DFT results

Formula & Symmetry & Case & Theory & Average N–Ga bond length (4 bonds of the defect N, 64-site supercell, single k-point) [Å] & net integrated spin magnetization [μ_B] \\
\hline
zinc-blende gallium(III) arsenide & No. 216 & Se_As–N_As complex, charge +1, Cs symmetry & r2SCAN & 2.079 & 0 \\